DFT results

Within rev-vdW-DF2, HexSH adsorbed on bare TiN(100) (intact molecule, surface coverage 0.86 nm^-2) (remark: the same calculation in r2SCAN+rVV10 missed its lab check) is found to have an adsorption energy (negative if bound) of -1.13 eV.

Within PBEsol on r2SCAN+rVV10 geometries, a shorted capacitor of polar (Pca21) Hf0.5Zr0.5O2 (001) between W(110) electrodes (8 cation planes thick, ordered alloy, bcc W strained to fit the film, abrupt single-domain model, polarization counted from cubic fluorite, with 1/2 O added and 1/2 H added for each outermost cation at its top interface, at the top electrode) (remark: the same calculation in r2SCAN+rVV10 missed its lab check; includes any change in the interface's bonding) is found to have a ΔφBn on switching P from pointing toward the electrode to pointing away from it of 0.01 eV.

An Al atom (bonded to 3 H and N) of gaseous (ethyldimethylamine)trihydridoaluminium (AlH3(NEtMe2)) (in the isolated-molecule limit) was studied in RPBE ΔSCF on r2SCAN+rVV10 geometries (remark: its lab check passed, but lacked some of these elements), where its EB(Al 2p3/2) − EB(Al 2p3/2 of Al bonded to 3 Cl in gas-phase AlCl3) equals -4.01 eV.

Within HSE06 (relaxed in HSE06), a-In-Ga-Zn-O (In:Ga:Zn = 4:2:3) containing an O_i defect (at a site where it rests at charge 0 as a peroxide ion, with O bonded to Ga at 1.96 Å, Zn at 2.07 Å, and O bonded to Zn at 2.19 Å, In at 2.29 Å, In at 2.37 Å) (remark: a learned potential made the glass; not checked against measurements, and a related check on crystals missed; one site in one model) is found to have a (0/-) CTL below the CBM of -0.02 eV, a (-/2-) CTL below the CBM of 0.93 eV, a (0/2-) CTL above the VBM of 1.84 eV, a (0/-) CTL above the VBM of 2.31 eV and a (-/2-) CTL above the VBM of 1.36 eV.